DFT results

outward hopping of H at the Sc termination of ScSi(010), axes c < a < b, 1.7 H atoms/nm², from its most stable site up to 2.15 Å deep to that on the surface; RPBE on rescaled rev-vdW-DF2 geometries (remark: not checked against measurements); effective barrier for the overall process, ZPE not included 0.57 eV